Calculated properties

When a C atom (bonded to 4 Si at 1.79 to 1.86 Å; 2.7 Å from the defect's centre; 1.6 Å into the 4H-SiC from the interface at the Si face (0001) of 4H-SiC) at interstitial H (charge 0; spin moment 1 μB; 1.1 Å into the amorphous SiO2 from the interface at the Si face (0001) of 4H-SiC) in a stack of nitrided SiO2 on the (0001) and (000-1) faces of 4H-SiC is calculated with PBEsol ΔSCF on HSE06 geometries (remark: atoms' shifts narrowly missed their lab check; one small model of the interface), the initial-state component of the C 1s binding-energy shift, referenced to the average peak position inside pristine 4H-SiC is -0.78 eV and the final-state (FS) part of the carbon 1s photoemission line shift from the interior average of the 4H-SiC in the absence of the defect is 0.10 eV.